Computed values

Rh2SiSe5 [Cm] by r2SCAN+rVV10 -> net magnetic moment 0.00 μB/atom